First-principles data

Q: What does PBEsol ΔSCF on r2SCAN+rVV10 geometries give for a C atom (in C8H25MoN4; bonded to 3 H and N; one of 8 alike) of reacted Mo(NMe2)4 (turned into C8H25MoN4 (with H from the slab, on O)) on non-crystalline Al2O3 carrying 7.2 OH per nm² of surface (coverage 0.90 × 10¹⁴ cm⁻²) (remark: its lab check passed, but had no case like this; one small patch, and a learned potential made the glass; the surface is metastable, as it has a lower form; other products may be lower)?
A: The C 1s binding energy (referenced to the vacuum level of the adsorbate-free surface, calibrated to one measured line) is 291.15 eV.

Q: What does PBEsol ΔSCF on r2SCAN geometries give for a vacancy of Ga next to interstitial H in beta-Ga2O3 (space group C2/m) (charge -2, on the Ga site with 4 O at 1.84 to 1.87 Å, the Ga site with 4 O at 1.84 to 1.87 Å and the Ga site with 4 O at 1.84 to 1.87 Å, atom: O with 1 H at 0.97 Å and 2 Ga at 1.94 Å, 1.0 Å from the defect) (remark: such values missed their lab check)?
A: The O 1s binding energy shift with respect to the corresponding site in the pristine bulk is 0.50 eV and the O 1s core-level shift with respect to the site-averaged pristine bulk value is 0.28 eV.

Q: What does r2SCAN+rVV10 give for ZrO2, tetragonal, S.G. P42/nmc, 12.5% of cation sites occupied by Ce (Zr28Ce4O64 SQS supercell, one configuration, matched to the polar phase's (001) plane at -2% biaxial strain, own lowest-energy orientation)?
A: The Bader charge of Ce (average) is 2.41 e, the Bader charge of Zr (average) is 2.69 e and the Bader charge of O (average) is -1.33 e.

Task: estimate the CCSD(T)//ωB97X-D3(BJ) result for e + ZrCl3Br → Cl + ZrCl2Br+ + 2e (dissociative ionization, gas phase) (remark: not checked against measurements).
Answer: minimum energy thermochemically required for the reaction at 0 K 12.70 eV